At the MACE-MPA-0 (machine-learned potential) level, V5P4Br4 (Cm) (-1% biaxial strain in the (001) plane) shows an energy relative to the unstrained cell of 0.768 meV/atom and a mean in-plane stress, positive in tension of -0.609 GPa.
At the DFT-PBEsol level, cubic AlAgCs2H6 (Fm-3m, no. 225) shows a volume of 14.0 Å³/atom.
At the HSE06@PBE level, orthorhombic Rb5Cl3Br2 (Immm, no. 71) shows a calculated band gap of 5.68 eV.
According to MACE-MPA-0 (machine-learned potential), orthorhombic PtCoFe2 (Pmm2, no. 25) (+1.6% (001) biaxial strain) has an energy relative to the unstrained cell of 1.623 meV/atom and a mean in-plane stress, positive in tension of 1.246 GPa.
At the SevenNet-l3i5 (machine-learned potential) level, In2SbP (P-4m2) shows a bulk modulus of 44 GPa.
According to DFT-PBEsol, orthorhombic Ta2O5 (Pmmn, no. 59) (under biaxial strain of -1.5% in the (010) plane, other dimensions fixed) has a hole mass (harmonic mean over directions) of 2.039 m_e.
According to optB88-vdW, tetragonal AlGaP2 (P-4m2, no. 115) has a transverse speed of sound in a polycrystal of 3.979 km/s and an elastic Debye temperature of 476.9 K.
According to GW (G0W0 from PBE), wurtzite BeTe has a calculated band gap of 3.10 eV. Experiment gives BeTe (F-43m) a band gap of 2.8 eV.
At the GW (G0W0 from LDA) level, HfSnO4 (P-4m2) shows a calculated smallest direct gap of 3.594 eV.
At the EAM (force field) level, Co2FeAl (Fm-3m) shows a volume of 12.2 Å³/atom.
According to PBE+D3, Mg2STe (R3m) (remark: doubtful) has a hole mass (harmonic mean over directions) of 0.439 m_e.
According to DFT-PBE, cubic Ga4AsP3 (P-43m, no. 215) (+2.4% strain along the [110] axis, no transverse cell relaxation) has a mean distance to the nearest neighbour of 2.411 Å, a shortest distance from As to its first shell of neighbours of 2.462 Å and a longest distance from As to its first shell of neighbours of 2.482 Å.